{"compound": "amorphous SiO2 with 4.1 OH per nm²", "system": "intact adsorbed W(CO)6, coverage 0.69 per nm²", "method": "r2SCAN on r2SCAN+rVV10 geometries", "remark": "one small patch, and a learned potential made the glass; the surface is metastable, as it has a lower form", "adsorbate-induced vacuum level shift relative to the adsorbate-free surface [eV]": 0.09}